Simulation summary

| crystal | space group | theory | surface energy [J/m2] |
|---|---|---|---|
| (10-2)-oriented Mn5Si16V3 surface | C2/m | r2SCAN | 1.6 |
| (105)-oriented IrLaRuSi2 surface | I-4m2 | PBEsol | 1.8 |